Formula; System; Theory; Remark; Reaction barrier referenced to the separately adsorbed reactants [eV]
the reaction acac* + NH3* → Hacac* + NH2* on Ir(211); Hacac: acetylacetone (enol), acac: acetylacetonate; rev-vdW-DF2; "this method missed its lab check; the barrier may be too low, as DFT didn't follow the whole path"; 1.06
RhCl(PF3)2* + AlH2* → Rh(PF3)2* + AlH2Cl* on Rh(111); -; r2SCAN+rVV10//rev-vdW-DF2; "the same calculation in rev-vdW-DF2 missed its lab check; a bond is so stretched that an adsorbate may be little more than its pieces; the slab's lower magnetic state isn't used"; 0.35
the reaction Al(C2H5)2* + RuCl4* → Al(C2H5)2Cl* + RuCl3* on Al-terminated RuAl(100); -; r2SCAN+rVV10//rev-vdW-DF2; the same calculation in rev-vdW-DF2 missed its lab check; 0.28
reaction TiCpCl3* + Al(CH3)3* → Al(CH3)3Cl* + TiCpCl2* on Al-terminated Al3Ti(110); -; rev-vdW-DF2; "this method missed its lab check; only an estimate, as no saddle converged"; 0.64